Calculated properties

bare Ru(0001) surface, reaction [C6H5N]H* + RuCp2 → [C6H5N]Ru(C5H5)* + CpH (RuCp2 = bis(cyclopentadienyl)ruthenium) at a full inhibitor layer of aniline (bound by aniline → C6H6N* + ½ H2; 1.9 per nm²), 1.57 nm² periodic slab, gas held at 10 Pa by transition-state theory on rev-vdW-DF2//r2SCAN+rVV10 (remark: not checked against measurements; with estimated vibrations) → log10 of the net rate per site in s⁻¹, ignoring competing reactions (150 °C) -19.0, log10 of the net rate per site in s⁻¹, ignoring competing reactions (250 °C) -15.4, log10 of the net rate per site in s⁻¹, ignoring competing reactions (350 °C) -13.0
dizirconium silicide (Zr2Si) (I4/mcm) by DFT (PBEsol) (remark: not checked against measurements) → squared Drude plasma energy (along a) 8.24 eV², squared Drude plasma energy (along c) 21.1 eV²
tetragonal barium metatitanate (P4mm), Ru in an interstitial position by r2SCAN with HSE06 band edges (remark: the perfect host is probably unstable at 0 K; a lower state may be missing; less sure for a partly filled d or f shell; the host's gap is unsure) → transition level above valence band (+4/+3) 1.01 eV, transition level below conduction band (+4/+3) 2.30 eV, transition level above valence band (+1/0) 2.86 eV, transition level below conduction band (+1/0) 0.45 eV
zinc monoxide (ZnO), zinc–oxygen divacancy, ground-state structure at each charge state q by DD-r2SCAN (remark: not checked against measurements) → lowest principal value of the elastic dipole (positive if it expands the crystal) (charge +1, Fermi level at the valence band top) 9.1 eV, middle principal value of the elastic dipole (positive if it expands the crystal) (charge +1, Fermi level at the valence band top) 10.6 eV, highest principal value of the elastic dipole (positive if it expands the crystal) (charge +1, Fermi level at the valence band top) 12.2 eV
H adsorbed on free-standing monolayer 1T-SnSe2 by dielectric-dependent range-separated hybrid r2SCAN → most stable charge with Fermi level in mid gap 1 e, highest stable charge 1 e, lowest stable charge -1 e
amorphous InGaZnO4, one H2O molecule, at one cell's lowest site, centred 2.33 Å from the nearest atom of the undisturbed glass, closest contact H to O 1.48 Å by r2SCAN+rVV10 (remark: not checked against measurements; a learned potential made the glass; bonds of the glass change; for the intact gas, which may also react with the glass) → solution energy (from the free gas, negative if bound) -1.22 eV, zero-point correction to the solution energy 0.10 eV
pristine Cu(100), ordered monolayer of the alkyne C6H10 (R-C≡CH → RCC* + ½ H2, R = butyl), molecules packed at 5.26 per nm², 2 to a cell by rev-vdW-DF2 (remark: this kind of calculation missed its lab check; such tilts were far too large) → mean tilt of the tails from the surface normal 16 degrees
NH2/NH-terminated amorphous Si3N4 (4.3 NH2/nm², 4.3 NH/nm²), reaction N-H* + Si2Cl6 → N-SiCl3* + SiHCl3, 1.16 nm² periodic slab, gas held at 10 Pa by transition-state theory on ωB97M-V//r2SCAN+rVV10 (remark: r2SCAN+rVV10 missed its lab check on sticking probabilities; a higher saddle may lie on the way; includes a surface proton's move; its edge-sharing tetrahedra may be unusually reactive; one patch of a glass that a learned potential made; the slab has a lower form; with estimated vibrations) → log10 of the rate constant of the reaction from the adsorbed state in s⁻¹ (250 °C) 5.4
gas-phase abstraction Nb((CH3)3CN)(N(CH3)2)3 + H → Nb(CH3C(CH2)(CH3)N)(N(CH3)2)3 + H2 by PW6B95-D3(BJ)//ωB97X-D3(BJ) (remark: the same calculation in ωB97M-V missed its lab check on transition metals' reaction enthalpies) → reaction enthalpy at 298 K -0.9 kJ/mol
a shorted capacitor of polar (Pca21) Hf0.5Zr0.5O2 (001) between Ti-ended TiN(111) electrodes, 8 cation planes thick, ordered alloy, rock-salt TiN strained to fit the film, abrupt single-domain model, polarization counted from cubic fluorite, with 1/2 O removed for each outermost cation at its top interface, polarized toward the top interface by TASK on r2SCAN+rVV10 geometries (remark: the same calculation in HSE06 missed its lab check; the film became distorted at an interface) → electron barrier (interface that the polarization points away from) 1.07 eV, electron barrier (interface that the polarization points toward) 0.81 eV, hole barrier (interface that the polarization points away from) 4.25 eV, hole barrier (interface that the polarization points toward) 4.51 eV
β-Ga2O3 (C2/m), vacancy of O, on the O site with 4 Ga neighbours at a mean 2.01 Å, net spin 0 μB at charge +2 and 1 μB at charge +1, in a metastable form at charge +1 by HISS + one-dimensional multiphonon theory with HSE06 coupling (remark: one charge is never the lowest (negative U); from an extrapolated curve; near or past the s-wave limit, so it only shows fast capture; such values missed their lab check badly, and real capture can be far faster) → direct multiphonon capture cross-section at 300 K (electron capture at charge +2) 5.3e-12 cm²
activated complex in the gas-phase reaction between SiCl(CH3)3 and Si(CH3)(OSiH3)3 yielding Si(CH3)4 and SiCl(OSiH3)3, singlet path, step 2 of 2; second reactant: a molecular model of a methyl; surface modeled: a low-k organosilicate by ωB97X-D3(BJ) (remark: another of the model's groups binds in the highest saddle, which may lie too low) → Si-Cl distance (bond that the reaction breaks) 3.84 Å, Si-Cl Mayer bond order (bond that the reaction breaks) 0.02, Si-C distance (bond that the reaction breaks) 2.23 Å, Si-C Mayer bond order (bond that the reaction breaks) 0.51, Si-C distance (bond that the reaction forms) 1.92 Å, Si-C Mayer bond order (bond that the reaction forms) 0.93
a 6-atom Pd cluster on bare tetragonal W2N(001), of the β-Mo2N type, lowest form found, unreacted with the surface by DFT (PBEsol) (remark: the same calculation in r2SCAN+rVV10 missed its lab check; the surface is metastable, as it has a lower form; the flat form isn't level) → binding energy per atom against isolated adatoms (positive if bound) -0.17 eV, energy to detach one atom as an isolated adatom -0.91 eV, energy per atom relative to the bulk metal -0.23 eV, binding energy per atom against free atoms (positive if bound) 4.67 eV
dissociation step Co(CO)4(a) → Co(CO)3(a) + CO(a) on the Si-terminated CoSi2(111) slab with extra Si preadsorbed at an areal density of 16.1 nm⁻², surface cell area 1.12 nm² by rev-vdW-DF2 (remark: this method puts whole depositions too far uphill) → reaction energy (each species adsorbed separately) 0.67 eV
the reaction Al(dmap)(CH3)2* → Al(dmap)(CH3)* + CH3* on Al-terminated θ-CuAl2(001), dmap: 1-dimethylamino-2-propoxide by rev-vdW-DF2 (remark: this method puts whole depositions too far uphill) → reaction energy (each species adsorbed separately) -0.09 eV
free pair of neutral sodium and calcium atoms, lowest-energy state found, μ > 0 for Ca(δ+) polarity by scalar-relativistic r2SCAN → dipole moment (2.6 Å apart) -0.62 D, dipole moment (2.8 Å apart) -0.89 D, dipole moment (3 Å apart) -1.02 D, dipole moment (3.25 Å apart) -1.10 D